## Ta3VC4 (Pm-3m)
DFT-PBEsol results
volume: 10.5 Å³ per atom

## C12H8AgN5Se3 (C2)
r2SCAN+D3(BJ) results
volume: 12.8 Å³ per atom